Formula	Space group	Case	Functional	Remark	Most stable charge state (at the core, Fermi level at mid-gap) [e]	Most stable charge state (in the bulk, Fermi level at mid-gap) [e]	Transition level above the bulk valence band (+1/0, at the core) [eV]	Transition level above the bulk valence band (0/-1, at the core) [eV]	Transition level above the bulk valence band (+3/+1, in the bulk) [eV]	Transition level above the bulk valence band (+1/0, in the bulk) [eV]
SiC (silicon carbide)	P6_3mc, No. 186	F substituting for C at the Si-core basal-plane 90° Shockley partial, 4H polytype, Burgers vector 1/3⟨1-100⟩, line along ⟨11-20⟩, glide plane (0001), core structure: glide set, with the single-period reconstruction, one defect per 12.3 Å of line	HSE06 on r2SCAN geometries	not checked against measurements	1	1	2.18	2.21	1.12	2.88